Relaxed structures from a DFT study of these cases:
- an In vacancy with added H near the interface of amorphous HfO2 on amorphous In2O3
- an In vacancy near the interface of amorphous HfO2 on amorphous In2O3

They can include metastable forms and reference structures, such as a clean host or a free molecule. Learned potentials proposed many of the starting structures, and made any amorphous part.

A periodic cell (Hf40In51O158, net moment 1 μB), relaxed in r2SCAN:
249
Lattice="11 0 0 0 11 0 0 0 26.2338" pbc="T T T"
O 10.884 9.498 0.017
O 9.528 7.13 0.227
Hf 7.715 8.159 0.181
Hf 5.667 5.431 0.331
O 5.854 9.46 0.264
O 0.017 4.603 0.45
In 1.861 5.71 0.514
O 3.972 6.411 0.529
In 9.842 0.247 0.602
O 1.083 0.819 0.586
O 7.737 0.902 0.746
O 2.743 3.681 1.003
O 2.824 9.646 1.121
In 5.746 0.329 1.4
In 0.792 2.92 1.435
In 4.351 8.258 1.406
O 3.799 1.262 1.604
O 8.695 9.333 1.644
O 6.584 7.164 1.664
O 9.935 1.986 1.884
In 10.745 8.296 1.877
In 7.947 2.835 2.054
O 5.616 4.569 2.12
O 1.534 7.206 2.08
In 2.153 0.124 2.448
O 6.123 1.989 2.669
In 4.212 3.041 2.714
O 1.053 4.72 2.947
O 8.268 4.65 3.129
O 0.241 10.136 3.08
O 5.67 10.114 3.213
O 1.411 1.922 3.301
In 7.513 9.084 3.294
O 4.297 7.43 3.384
In 6.498 5.895 3.474
In 10.186 5.287 3.64
O 10.008 7.404 3.704
In 2.391 6.379 3.787
In 10.334 1.363 3.894
O 8.294 1.896 4.089
O 3.54 4.454 4.211
O 7.146 7.531 4.528
O 2.749 10.477 4.468
In 6.399 0.859 4.556
O 4.391 1.925 4.655
In 1.595 3.563 4.698
O 10.45 3.356 4.756
In 4.297 8.952 4.856
O 7.962 10.318 4.915
In 0.869 9.531 5.033
O 2.302 7.973 5.304
O 6.449 4.926 5.426
In 8.34 3.525 5.478
O 1.295 5.538 5.609
In 8.977 7.475 5.618
O 10.802 0.419 5.678
O 9.284 5.445 5.727
In 4.848 3.61 5.837
In 3.264 0.793 6.089
O 5.175 10.578 6.138
O 6.737 2.306 6.211
O 1.914 2.513 6.46
O 10.43 8.809 6.456
In 9.085 10.507 6.61
O 4.68 7.78 6.654
In 2.668 6.638 7.02
In 10.79 4.889 7.096
In 6.073 6.2 7.168
O 7.631 7.773 7.19
O 4.226 5.069 7.273
O 9.689 3.011 7.419
In 0.413 1.531 7.536
O 4.266 2.182 7.512
O 1.987 10.809 7.528
In 5.867 9.188 7.813
In 6.085 1.234 7.853
O 7.527 10.662 8.047
O 1.63 4.969 8.173
O 10.242 -0.001 8.348
O 10.164 6.427 8.402
In 3.024 3.528 8.534
In 0.435 9.159 8.536
O 7.304 5.022 8.602
O 1.785 7.612 8.647
O 4.897 10.736 9.01
In 8.298 7.046 9.093
O 6.067 7.587 9.168
In 8.758 3.344 9.345
O 1.608 2.062 9.367
In 2.83 0.268 9.468
O 6.722 2.208 9.593
O 9.637 8.792 9.743
In 0.771 5.973 9.805
O 10.552 4.198 9.898
In 8.803 10.732 9.942
O 4.069 4.025 10.238
In 6.071 4.314 10.202
O 1.442 9.974 10.296
O 9.427 1.634 10.63
In 5.812 0.552 10.839
O 7.117 9.877 10.975
In 0.468 2.808 11.131
O 3.819 0.873 11.227
O 7.975 7.038 11.19
O 3.737 7.354 11.185
In 5.853 7.843 11.244
O 7.88 4.052 11.255
O 1.673 4.812 11.519
O 0.54 7.229 11.526
In 2.185 8.581 11.574
O 5.796 5.736 11.766
In 9.656 8.086 11.777
In 3.685 5.378 11.961
In 8.382 2.395 12.417
O 6.78 1.057 12.56
O 9.332 9.953 12.66
O 1.285 1.837 12.841
In 3.34 2.063 12.826
O 10.239 3.628 12.77
In 7.728 5.551 12.823
In 0.237 5.505 13.02
O 4.407 3.727 13.144
O 5.691 8.764 13.166
O 9.49 6.682 13.428
O 2.857 9.109 13.439
In 7.266 10.159 13.417
O 10.474 9.435 13.502
O 9.237 1.625 14.119
O 7.181 3.609 14.073
O 3.906 6.14 14.148
O 1.246 4.284 14.412
O 3.729 0.959 14.499
Hf 0.059 2.563 14.54
O 6.698 6.101 14.549
In 2.039 10.584 14.592
O 0.805 6.801 14.723
Hf 4.327 8.171 14.674
Hf 5.359 4.407 14.812
O 8.226 8.881 15.019
O 6.881 0.388 15.205
Hf 10.172 8.083 15.179
O 0.522 0.669 15.304
Hf 2.356 5.585 15.547
Hf 7.939 2.313 15.57
O 9.612 3.711 15.625
O 1.021 8.885 15.597
O 3.498 3.929 15.906
O 5.77 8.38 15.976
O 3.6 9.864 16.003
Hf 4.849 0.672 16.165
O 5.836 2.697 16.17
O 9.221 6.578 16.313
O 3.191 7.308 16.29
Hf 7.078 7 16.368
O 0.794 2.643 16.644
Hf 8.027 10.226 16.6
O 9.093 0.953 16.656
O 5.636 5.455 16.665
O 9.995 9.454 16.878
Hf 9.348 4.781 17.276
Hf 0.071 0.897 17.37
O 1.715 5.178 17.409
Hf 2.238 8.687 17.352
O 7.963 3.306 17.472
O 6.141 10.757 17.5
O 3.594 1.242 17.593
Hf 2.504 3.215 17.639
O 7.757 8.466 17.78
O 1.42 10.485 17.908
Hf 6.181 4.088 17.963
O 0.639 7.608 18.137
O 7.576 5.717 18.201
O 4.351 3.516 18.538
O 10.562 4.548 18.807
Hf 9.9 8.687 18.804
O 8.423 10.469 18.825
O 1.466 1.755 18.956
O 10.043 1.65 19.073
O 3.157 9.097 19.146
Hf 6.515 9.733 19.15
Hf 2.877 0.237 19.363
Hf 1.173 5.914 19.356
O 5.798 7.903 19.389
O 2.08 3.97 19.644
O 3.132 6.292 19.617
O 9.052 7.24 19.881
O 4.904 10.783 19.925
Hf 0.195 3.014 20.135
O 6.105 4.528 20.058
Hf 7.128 6.452 20.163
O 10.453 9.951 20.256
Hf 8.912 0.674 20.433
Hf 4.051 3.758 20.505
Hf 4.003 7.727 20.498
O 7.175 1.854 20.604
O 0.494 7.481 20.662
O 3.639 1.78 20.77
O 7.138 10.301 21.078
O 0.246 4.977 21.211
O 1.909 10.811 21.198
O 8.389 5.2 21.282
O 9.54 2.57 21.367
Hf 5.579 0.85 21.522
O 5.461 6.69 21.489
Hf 0.823 9.162 21.726
Hf 7.428 3.545 21.831
Hf 9.875 6.584 21.829
O 1.056 2.53 22.004
O 3.156 4.762 22.004
O 7.786 7.659 21.976
O 2.774 8.137 22.033
O 5.34 2.921 22.14
O 9.305 0.182 22.378
O 10.003 8.575 22.641
O 4.246 10.988 22.742
Hf 2.437 1.112 22.828
Hf 8.036 9.606 22.88
Hf 1.287 4.494 23.028
O 6.446 4.822 23.211
O 0.647 6.516 23.227
Hf 10.208 1.851 23.288
Hf 6.465 6.842 23.339
O 8.172 2.818 23.523
O 6.781 0.362 23.553
Hf 4.425 4.429 23.612
O 6.164 8.87 23.648
O 0.783 0.649 23.812
O 2.986 2.846 23.832
O 1.159 9.087 23.814
O 9.211 6.318 23.879
O 4.538 6.474 23.923
O 10.731 3.712 24.037
Hf 2.627 7.35 23.976
O 2.483 5.264 24.531
Hf 5.029 10.34 24.527
Hf 10.485 7.904 24.664
O 8.601 9.056 24.8
O 3.121 0.44 24.876
O 3.545 8.928 24.902
O 9.35 1.182 25.032
Hf 7.42 1.809 25.104
In 9.412 4.834 25.383
O 6.881 6.589 25.395
O 4.995 3.881 25.495
O 5.481 1.138 25.612
O 1.314 7.439 25.613
Hf 1.806 10.068 25.581
In 3.549 2.245 25.881
O 7.81 3.681 26.226

A periodic cell (Hf40In51O158, net moment 1 μB), relaxed in r2SCAN:
249
Lattice="11 0 0 0 11 0 0 0 26.2338" pbc="T T T"
O 10.924 9.532 0.043
Hf 7.731 8.231 0.216
O 5.904 9.546 0.202
Hf 5.47 5.629 0.277
O 9.537 7.195 0.259
O 10.992 4.634 0.45
In 9.86 0.278 0.611
O 1.106 0.876 0.563
O 3.827 6.629 0.61
O 7.766 0.917 0.732
In 1.77 5.798 0.761
O 2.732 3.76 0.997
O 2.858 9.729 1.139
In 5.761 0.424 1.353
In 0.792 2.946 1.399
O 3.807 1.347 1.574
In 4.427 8.423 1.589
O 6.48 7.356 1.702
O 8.704 9.395 1.67
O 9.94 2.024 1.865
In 7.969 2.921 2.024
O 5.555 4.732 2.05
In 10.714 8.418 1.966
O 1.5 7.378 2.221
In 2.171 0.2 2.466
O 6.121 2.104 2.608
In 4.203 3.17 2.665
O 1.048 4.848 2.898
O 8.238 4.772 3.035
O 5.627 10.146 3.083
O 0.23 10.254 3.128
O 1.402 2.005 3.282
In 7.481 9.158 3.312
In 6.474 5.987 3.458
O 4.282 7.546 3.534
In 10.152 5.359 3.605
O 9.928 7.462 3.717
In 10.311 1.426 3.883
In 2.382 6.525 3.905
O 8.279 2.02 4.052
O 3.513 4.594 4.183
In 6.358 0.982 4.497
O 2.738 10.551 4.459
O 4.325 2.088 4.569
O 7.116 7.612 4.562
O 10.451 3.445 4.703
In 1.595 3.657 4.657
O 7.938 10.455 4.857
In 4.303 9.066 5.016
In 0.88 9.671 5.128
O 6.425 5.035 5.409
In 8.328 3.585 5.501
O 2.289 8.089 5.454
O 1.297 5.615 5.626
In 8.941 7.507 5.649
O 10.71 0.49 5.682
O 9.27 5.483 5.717
In 4.816 3.734 5.799
In 3.229 0.932 6.032
O 5.158 10.825 5.998
O 6.694 2.416 6.156
O 1.825 2.597 6.445
O 10.387 8.86 6.45
In 9.008 10.541 6.61
O 4.699 7.979 6.811
In 10.805 4.891 7.057
In 2.652 6.729 7.125
In 6.035 6.287 7.16
O 4.187 5.178 7.259
O 7.641 7.8 7.268
O 4.235 2.319 7.425
O 9.679 3.035 7.393
O 1.907 10.868 7.408
In 0.343 1.529 7.52
In 6.006 1.241 7.719
O 7.465 10.725 8.001
O 1.606 5.016 8.203
In 5.948 9.163 8.19
O 10.181 6.415 8.366
O 10.165 10.988 8.376
In 2.971 3.55 8.516
In 0.282 9.102 8.534
O 7.348 4.928 8.575
O 1.747 7.654 8.774
O 4.709 10.826 8.822
In 8.302 6.918 9.108
O 5.982 7.262 9.148
O 1.544 2.074 9.345
In 8.715 3.297 9.328
In 2.7 0.253 9.393
O 6.632 2.193 9.512
O 9.546 8.693 9.702
In 0.696 5.951 9.847
O 10.48 4.194 9.954
In 8.73 10.642 10.049
In 6.035 4.292 10.136
O 4.027 3.96 10.245
O 1.309 9.999 10.268
O 6.666 9.68 10.354
O 9.388 1.63 10.604
In 5.698 0.532 10.682
In 0.397 2.728 11.122
O 3.723 0.809 11.172
O 7.943 6.999 11.194
O 3.691 7.348 11.245
In 5.814 7.787 11.194
O 7.803 3.975 11.29
O 1.633 4.791 11.524
In 2.119 8.581 11.47
O 0.463 7.226 11.595
O 5.745 5.695 11.724
In 9.577 8.128 11.826
In 3.65 5.344 11.941
O 8.923 10.021 12.134
O 6.751 0.915 12.382
In 8.338 2.297 12.413
In 3.361 2.093 12.714
O 1.321 1.692 12.838
O 10.239 3.538 12.794
In 7.648 5.507 12.777
In 0.201 5.427 13.043
O 4.44 3.713 13.127
O 5.699 8.725 13.109
O 2.841 9.19 13.332
O 9.411 6.625 13.421
In 7.261 10.123 13.396
O 0.006 9.143 13.762
O 9.253 1.534 14.107
O 7.163 3.422 14.12
O 3.816 6.096 14.098
O 1.347 4.118 14.324
O 3.922 1.028 14.423
In 2.201 10.796 14.428
Hf 0.087 2.517 14.54
Hf 4.224 8.106 14.49
O 6.629 5.934 14.55
Hf 5.359 4.248 14.842
O 0.6 6.506 14.89
O 8.275 8.843 14.921
O 0.69 9.082 14.908
O 6.946 0.301 15.19
Hf 10.03 7.747 15.243
O 0.626 0.654 15.338
Hf 2.307 5.515 15.505
Hf 7.985 2.185 15.585
O 9.636 3.6 15.664
O 3.516 3.851 15.908
O 5.596 8.228 15.857
O 3.513 9.903 15.965
O 2.938 7.39 16.075
Hf 4.912 0.643 16.17
O 5.858 2.592 16.227
O 9.011 6.37 16.297
Hf 6.907 6.886 16.385
Hf 8.111 10.078 16.589
O 9.207 0.801 16.66
O 0.845 2.653 16.68
O 5.585 5.331 16.729
O 9.967 9.058 16.916
Hf 9.321 4.659 17.322
Hf 0.148 0.917 17.394
O 1.846 5.15 17.435
Hf 2.432 8.753 17.421
O 7.979 3.176 17.521
O 6.232 10.77 17.489
O 3.6 1.153 17.588
Hf 2.575 3.184 17.645
O 7.472 8.417 17.652
Hf 6.219 3.994 18.036
O 1.328 10.353 17.962
O 0.852 7.584 18.108
O 7.564 5.624 18.27
O 4.409 3.385 18.59
O 10.629 4.552 18.789
O 8.559 10.291 18.831
O 1.528 1.709 18.987
Hf 10.21 8.674 18.95
O 10.082 1.662 19.052
O 3.333 9.087 19.149
Hf 6.581 9.701 19.131
Hf 1.277 5.892 19.331
Hf 2.971 0.249 19.436
O 5.842 7.903 19.527
O 2.144 3.95 19.651
O 3.222 6.292 19.652
O 9.086 7.298 19.831
O 4.998 10.825 19.921
Hf 0.25 3.015 20.138
O 6.118 4.508 20.11
Hf 7.173 6.443 20.198
Hf 8.979 0.633 20.418
O 10.571 10.04 20.369
Hf 4.105 3.721 20.546
O 7.242 1.846 20.589
O 0.502 7.577 20.595
Hf 4.077 7.68 20.624
O 3.656 1.753 20.827
O 7.221 10.291 21.052
O 0.321 5.019 21.182
O 2.02 10.748 21.227
O 9.608 2.559 21.349
O 8.46 5.196 21.274
Hf 5.681 0.822 21.564
O 5.507 6.641 21.598
Hf 7.489 3.531 21.823
Hf 9.916 6.609 21.838
Hf 0.898 9.17 21.834
O 1.117 2.541 21.998
O 3.225 4.773 22.001
O 7.848 7.642 21.97
O 2.794 8.075 22.119
O 5.405 2.89 22.153
O 9.316 0.202 22.38
O 10.04 8.591 22.672
O 4.294 10.965 22.732
Hf 2.523 1.123 22.829
Hf 8.073 9.611 22.881
Hf 1.334 4.519 23.023
O 6.52 4.799 23.231
O 0.622 6.522 23.233
Hf 10.267 1.843 23.273
Hf 6.615 6.809 23.42
O 6.814 0.344 23.505
O 8.24 2.794 23.493
Hf 4.482 4.449 23.623
O 6.204 8.845 23.629
O 0.838 0.603 23.747
O 3.04 2.865 23.827
O 9.15 6.34 23.877
O 1.191 9.052 23.902
O 10.775 3.718 24.016
O 4.673 6.452 24.131
Hf 2.672 7.337 24.109
O 2.542 5.275 24.479
Hf 5.076 10.331 24.538
Hf 10.494 7.916 24.724
O 8.616 9.08 24.812
O 3.165 0.476 24.867
O 3.57 8.964 24.929
O 9.411 1.158 25.008
Hf 7.484 1.817 25.099
In 9.428 4.828 25.347
O 4.988 3.952 25.532
O 6.942 6.6 25.487
O 5.521 1.195 25.551
Hf 1.847 10.132 25.609
O 1.289 7.363 25.659
In 3.575 2.3 25.876
O 7.917 3.603 26.166

A periodic cell (Hf40In51O158, net moment 1 μB), relaxed in r2SCAN:
249
Lattice="11 0 0 0 11 0 0 0 26.2338" pbc="T T T"
O 10.886 9.514 0.007
O 9.523 7.157 0.221
Hf 7.713 8.191 0.158
O 5.866 9.496 0.22
Hf 5.628 5.478 0.315
O -0.001 4.617 0.447
In 1.85 5.723 0.494
O 3.95 6.47 0.536
In 9.834 0.262 0.622
O 1.057 0.834 0.599
O 7.721 0.928 0.749
O 2.711 3.703 1.008
O 2.822 9.649 1.129
In 5.716 0.356 1.381
In 0.76 2.932 1.445
In 4.391 8.307 1.449
O 3.76 1.282 1.596
O 8.681 9.368 1.618
O 6.536 7.227 1.654
O 9.894 2.014 1.917
In 10.726 8.305 1.873
In 7.895 2.859 2.051
O 5.59 4.588 2.096
O 1.489 7.172 2.08
In 2.117 0.124 2.462
O 6.084 1.987 2.681
In 4.19 3.054 2.71
O 0.972 4.688 2.982
O 0.228 10.105 3.08
O 5.583 10.064 3.12
O 8.169 4.658 3.209
In 7.467 9.121 3.247
O 1.336 1.915 3.321
O 4.297 7.378 3.411
In 6.313 5.981 3.48
In 10.116 5.299 3.627
O 9.908 7.395 3.654
In 2.352 6.371 3.782
In 10.257 1.419 3.94
O 8.226 1.949 4.104
O 3.491 4.468 4.187
O 7.043 7.6 4.513
O 2.711 10.485 4.472
In 6.338 0.874 4.596
O 4.336 1.958 4.657
In 1.573 3.534 4.705
O 10.392 3.399 4.886
In 4.271 8.951 4.869
O 7.933 10.356 4.856
In 0.837 9.557 5.063
O 2.258 7.969 5.272
In 8.17 3.652 5.38
O 6.33 4.999 5.422
O 1.306 5.524 5.627
In 8.871 7.519 5.556
O 10.701 0.411 5.682
O 9.216 5.502 5.748
In 4.767 3.635 5.858
In 3.253 0.773 6.114
O 5.142 10.588 6.057
O 6.683 2.374 6.243
O 10.364 8.777 6.43
O 1.864 2.462 6.464
In 8.996 10.473 6.618
O 4.608 7.832 6.688
In 10.78 4.838 6.973
In 2.625 6.653 7.011
In 5.98 6.23 7.212
O 7.619 7.807 7.203
O 4.113 5.088 7.28
In 0.315 1.491 7.53
O 4.229 2.221 7.506
O 1.868 10.756 7.471
O 9.812 3.05 7.649
In 5.819 9.213 7.927
In 6.074 1.349 7.953
O 7.423 10.727 7.983
O 1.474 4.831 8.239
O 10.139 10.952 8.373
O 1.529 7.477 8.55
In 0.341 9.148 8.538
In 2.935 3.474 8.567
O 7.207 4.937 8.552
O 9.896 5.806 8.725
O 4.668 10.778 8.855
In 8.225 7.063 9.111
O 5.963 7.411 9.076
In 2.671 0.203 9.434
O 1.455 1.984 9.393
In 9.031 3.861 9.434
O 9.567 8.667 9.646
O 6.414 2.086 9.865
In 0.785 5.841 9.907
In 8.658 10.607 9.989
In 5.989 4.241 10.121
O 3.987 4.014 10.234
O 1.334 9.907 10.304
O 6.701 9.71 10.418
O 9.244 1.625 10.556
In 5.508 0.353 10.814
O 10.583 4.206 10.829
O 3.719 7.431 11.144
In 0.203 2.251 11.172
O 7.83 4.084 11.192
O 7.928 7.129 11.21
In 5.81 7.84 11.169
O 3.562 0.766 11.266
O 0.49 7.238 11.447
O 1.83 4.968 11.634
O 5.8 5.716 11.698
In 2.104 8.561 11.65
In 9.661 8.157 11.864
In 3.759 5.438 11.981
In 7.866 2.255 12.14
O 8.92 10.083 12.107
O 6.526 0.794 12.535
In 7.71 5.572 12.747
In 3.271 2.096 12.817
O 1.229 1.719 12.891
In 0.294 5.481 12.949
O 9.806 2.923 13.03
O 4.442 3.687 13.128
O 5.756 8.683 13.151
O 9.512 6.48 13.314
O 10.933 9.068 13.437
In 7.31 10.048 13.448
O 2.953 9.061 13.454
O 9.341 1.725 13.863
O 7.136 3.423 13.954
O 3.991 6.11 14.164
O 1.288 4.143 14.306
O 3.696 0.971 14.498
O 6.809 5.939 14.59
In 2.073 10.518 14.582
Hf 0.185 2.524 14.69
O 0.816 6.664 14.689
Hf 4.405 8.148 14.688
Hf 5.362 4.36 14.805
O 8.529 8.993 14.94
O 6.982 0.416 15.155
Hf 10.454 8.112 15.265
O 0.594 0.638 15.359
Hf 2.36 5.589 15.506
Hf 7.926 2.335 15.551
O 9.628 3.67 15.579
O 1.182 8.991 15.748
O 3.508 3.909 15.886
O 5.978 8.368 15.86
O 3.749 9.829 16.005
Hf 4.858 0.649 16.14
O 5.876 2.704 16.171
O 9.304 6.572 16.317
O 3.275 7.251 16.293
Hf 7.174 6.929 16.384
O 9.171 0.976 16.5
Hf 8.111 10.221 16.569
O 0.794 2.625 16.709
O 5.668 5.45 16.688
O 10.085 9.572 16.986
Hf 9.412 4.761 17.243
Hf 2.321 8.674 17.343
Hf 0.109 0.798 17.414
O 7.993 3.302 17.427
O 1.717 5.163 17.367
O 6.192 10.738 17.43
O 3.611 1.235 17.556
Hf 2.541 3.209 17.636
O 7.838 8.46 17.751
Hf 6.217 4.084 17.97
O 1.489 10.456 18.027
O 0.677 7.593 18.097
O 7.645 5.691 18.203
O 4.387 3.494 18.537
O 10.588 4.546 18.798
Hf 9.973 8.684 18.837
O 8.426 10.52 18.802
O 10.064 1.647 19.047
O 1.505 1.753 18.973
Hf 6.546 9.755 19.114
O 3.261 9.118 19.175
Hf 1.197 5.918 19.329
Hf 2.924 0.242 19.382
O 5.848 7.915 19.387
O 2.112 3.983 19.624
O 3.151 6.313 19.577
O 9.067 7.248 19.889
O 4.976 10.867 19.878
Hf 0.226 3.012 20.119
O 6.128 4.54 20.052
Hf 7.157 6.462 20.16
O 10.459 9.983 20.273
Hf 8.929 0.686 20.429
Hf 4.077 3.763 20.503
Hf 4.032 7.723 20.494
O 7.199 1.879 20.608
O 0.494 7.522 20.61
O 3.652 1.798 20.796
O 7.163 10.312 21.062
O 0.278 4.997 21.187
O 1.934 10.813 21.205
O 8.413 5.209 21.29
O 9.572 2.572 21.353
Hf 5.61 0.868 21.525
O 5.489 6.685 21.488
Hf 0.848 9.173 21.729
Hf 7.45 3.561 21.838
Hf 9.895 6.599 21.82
O 1.08 2.548 21.994
O 3.179 4.78 21.992
O 7.804 7.668 21.974
O 2.786 8.13 22.022
O 5.365 2.94 22.14
O 9.308 0.201 22.383
O 10.018 8.59 22.633
O 4.261 10.998 22.728
Hf 2.458 1.126 22.822
Hf 8.046 9.62 22.864
Hf 1.302 4.509 23.01
O 6.466 4.832 23.224
O 0.662 6.538 23.2
Hf 10.225 1.86 23.288
Hf 6.486 6.853 23.337
O 6.79 0.379 23.543
O 8.197 2.834 23.525
Hf 4.441 4.443 23.604
O 6.172 8.882 23.632
O 0.796 0.665 23.803
O 2.999 2.865 23.825
O 1.172 9.102 23.809
O 9.223 6.335 23.874
O 4.556 6.484 23.932
O 10.747 3.731 24.021
Hf 2.64 7.365 23.973
O 2.488 5.281 24.52
Hf 5.036 10.354 24.522
Hf 10.489 7.924 24.659
O 8.607 9.075 24.786
O 3.123 0.455 24.876
O 3.548 8.949 24.889
O 9.362 1.196 25.041
Hf 7.43 1.82 25.101
In 9.408 4.839 25.364
O 6.89 6.601 25.397
O 4.973 3.913 25.501
O 5.476 1.172 25.597
O 1.314 7.452 25.601
Hf 1.812 10.077 25.585
In 3.534 2.269 25.878
O 7.815 3.686 26.222

A periodic cell (Hf40In51O158, charge +1), relaxed in r2SCAN:
249
Lattice="11 0 0 0 11 0 0 0 26.2338" pbc="T T T"
O 10.886 9.507 0.026
O 9.523 7.136 0.228
Hf 7.711 8.172 0.19
Hf 5.675 5.443 0.336
O 5.857 9.471 0.267
O 0.018 4.606 0.455
In 1.861 5.713 0.525
O 3.973 6.42 0.521
In 9.838 0.258 0.604
O 1.084 0.824 0.591
O 7.738 0.915 0.745
O 2.744 3.692 1.004
O 2.829 9.65 1.138
In 5.747 0.34 1.405
In 0.795 2.924 1.435
In 4.359 8.261 1.411
O 3.8 1.272 1.607
O 8.695 9.34 1.649
O 6.578 7.17 1.661
O 9.937 1.994 1.889
In 10.745 8.307 1.886
In 7.949 2.843 2.057
O 5.614 4.576 2.121
O 1.535 7.214 2.083
In 2.16 0.134 2.462
O 6.126 1.997 2.674
In 4.216 3.048 2.719
O 1.054 4.729 2.949
O 8.263 4.654 3.137
O 0.243 10.145 3.082
O 5.665 10.119 3.214
O 1.412 1.932 3.304
In 7.51 9.095 3.297
O 4.301 7.427 3.387
In 6.486 5.903 3.477
In 10.183 5.293 3.634
O 10.014 7.41 3.707
In 2.393 6.385 3.791
In 10.337 1.373 3.897
O 8.297 1.901 4.092
O 3.543 4.457 4.215
O 7.144 7.537 4.525
O 2.75 10.479 4.472
In 6.399 0.866 4.557
O 4.392 1.925 4.659
In 1.601 3.568 4.698
O 10.456 3.366 4.768
In 4.295 8.953 4.856
O 7.956 10.324 4.919
In 0.868 9.531 5.03
O 2.3 7.977 5.308
O 6.442 4.928 5.426
In 8.331 3.536 5.468
O 1.305 5.543 5.611
In 8.974 7.481 5.613
O 10.807 0.422 5.678
O 9.276 5.452 5.72
In 4.846 3.607 5.842
In 3.265 0.792 6.09
O 5.176 10.576 6.143
O 6.737 2.311 6.216
O 1.921 2.518 6.465
O 10.428 8.812 6.457
In 9.087 10.514 6.605
O 4.674 7.775 6.651
In 2.667 6.639 7.025
In 10.791 4.887 7.069
In 6.066 6.197 7.163
O 7.624 7.77 7.183
O 4.221 5.063 7.282
O 9.699 3.014 7.429
In 0.413 1.534 7.53
O 4.266 2.17 7.522
O 1.988 10.806 7.528
In 5.868 9.187 7.797
In 6.088 1.228 7.852
O 7.53 10.658 8.047
O 1.616 4.96 8.174
O 10.245 0.004 8.344
O 10.155 6.407 8.394
In 3.014 3.522 8.524
In 0.439 9.164 8.521
O 7.298 5.013 8.603
O 1.782 7.607 8.659
O 4.906 10.725 9.019
In 8.295 7.039 9.075
O 6.062 7.59 9.157
In 8.758 3.346 9.342
O 1.603 2.056 9.37
In 2.836 0.267 9.462
O 6.729 2.194 9.598
O 9.636 8.787 9.729
In 0.756 5.961 9.798
In 8.808 10.734 9.923
O 10.527 4.207 9.95
O 4.059 3.991 10.239
In 6.059 4.288 10.183
O 1.432 9.982 10.288
O 9.432 1.63 10.638
In 5.818 0.537 10.841
O 7.152 9.88 11.001
In 0.463 2.784 11.125
O 3.821 0.842 11.235
O 7.962 7.035 11.172
O 3.728 7.333 11.193
In 5.839 7.829 11.22
O 7.864 4.034 11.265
O 1.665 4.789 11.523
O 0.528 7.216 11.519
In 2.172 8.565 11.53
O 5.785 5.721 11.737
In 9.648 8.079 11.75
In 3.679 5.347 11.948
In 8.375 2.38 12.416
O 6.772 1.048 12.575
O 9.385 9.934 12.681
O 1.277 1.805 12.842
In 3.337 2.04 12.82
O 10.228 3.603 12.794
In 7.714 5.55 12.787
In 0.23 5.486 13.007
O 4.425 3.694 13.133
O 5.664 8.76 13.129
O 9.475 6.674 13.398
O 2.804 9.08 13.423
In 7.27 10.132 13.403
O 10.504 9.442 13.525
O 9.237 1.587 14.115
O 7.21 3.576 14.102
O 3.882 6.111 14.123
O 1.272 4.235 14.383
O 3.704 0.941 14.505
Hf 0.058 2.545 14.531
O 6.663 6.049 14.51
Hf 4.284 8.135 14.605
In 2.011 10.566 14.571
O 0.776 6.73 14.698
Hf 5.354 4.354 14.811
O 8.242 8.868 14.987
O 6.888 0.352 15.204
Hf 10.184 8.032 15.183
O 0.507 0.659 15.331
Hf 2.341 5.568 15.53
Hf 7.937 2.261 15.589
O 9.635 3.648 15.657
O 0.963 8.962 15.657
O 3.502 3.905 15.891
O 5.748 8.328 15.874
O 3.592 9.849 15.99
Hf 4.847 0.652 16.162
O 5.832 2.656 16.163
O 9.168 6.509 16.253
Hf 7.061 6.959 16.342
O 3.16 7.295 16.253
O 0.854 2.609 16.604
Hf 8.024 10.175 16.599
O 9.12 0.889 16.663
O 5.638 5.418 16.657
O 9.913 9.232 16.941
Hf 9.332 4.763 17.28
Hf 2.251 8.716 17.299
Hf 0.073 0.933 17.428
O 1.741 5.141 17.402
O 7.956 3.274 17.475
O 6.163 10.784 17.511
O 3.565 1.191 17.589
Hf 2.537 3.2 17.648
O 7.572 8.461 17.699
Hf 6.193 4.076 17.982
O 1.278 10.428 18.029
O 0.717 7.557 18.103
O 7.578 5.707 18.206
O 4.375 3.469 18.541
O 10.58 4.555 18.783
O 8.485 10.386 18.847
O 1.463 1.766 18.958
Hf 10.122 8.703 18.951
O 10.024 1.687 19.071
O 3.169 9.117 19.114
Hf 6.535 9.741 19.158
Hf 1.209 5.913 19.335
Hf 2.88 0.232 19.394
O 5.794 7.925 19.405
O 2.102 3.972 19.64
O 3.152 6.304 19.62
O 9.024 7.335 19.855
O 4.911 10.776 19.947
Hf 0.199 3.04 20.144
O 6.099 4.55 20.06
Hf 7.125 6.477 20.169
Hf 8.915 0.674 20.448
O 10.497 10.057 20.368
Hf 4.065 3.759 20.513
Hf 3.999 7.76 20.493
O 7.18 1.873 20.601
O 0.441 7.591 20.579
O 3.646 1.782 20.775
O 7.157 10.325 21.081
O 0.264 5.031 21.178
O 1.945 10.818 21.224
O 8.41 5.225 21.254
O 9.55 2.591 21.368
Hf 5.594 0.859 21.538
O 5.46 6.725 21.487
Hf 7.441 3.568 21.826
Hf 9.868 6.627 21.831
Hf 0.853 9.198 21.79
O 1.071 2.57 21.999
O 3.166 4.771 21.998
O 7.796 7.667 21.986
O 2.763 8.152 22.032
O 5.349 2.935 22.139
O 9.27 0.229 22.407
O 10.004 8.608 22.66
O 4.25 0.011 22.755
Hf 2.451 1.144 22.839
Hf 8.036 9.634 22.899
Hf 1.291 4.532 23.013
O 6.449 4.853 23.184
O 0.667 6.57 23.173
Hf 10.211 1.883 23.295
Hf 6.456 6.869 23.346
O 8.169 2.847 23.523
O 6.777 0.385 23.557
Hf 4.431 4.447 23.61
O 6.162 8.896 23.645
O 0.779 0.666 23.783
O 3.001 2.867 23.839
O 1.168 9.109 23.85
O 9.241 6.335 23.875
O 4.535 6.493 23.919
O 10.735 3.753 24.022
Hf 2.628 7.368 23.992
O 2.479 5.283 24.519
Hf 5.028 10.36 24.538
Hf 10.482 7.926 24.679
O 8.599 9.078 24.814
O 3.115 0.461 24.885
O 3.548 8.944 24.918
O 9.359 1.224 25.044
Hf 7.422 1.837 25.11
In 9.416 4.856 25.392
O 6.886 6.602 25.39
O 5.008 3.899 25.487
O 5.484 1.155 25.618
O 1.3 7.423 25.613
Hf 1.815 10.09 25.613
In 3.562 2.265 25.886
O 7.809 3.703 26.23
